Simulation summary

Q: What does HSE06 give for Cd_{Si} in β-Si₃N₄ (P6₃/m, hexagonal) (defect charge of -2) (remark: its small supercell probably lowers the symmetry)?
A: The distance from Cd to N (the 2 nearest N) is 2.06 Å, the stretching force constant between Cd and N (the 2 nearest N) is 12.4 eV/Å², the distance from Cd to N (the 3rd to 4th nearest N) is 2.09 Å and the stretching force constant between Cd and N (the 3rd to 4th nearest N) is 11.0 eV/Å².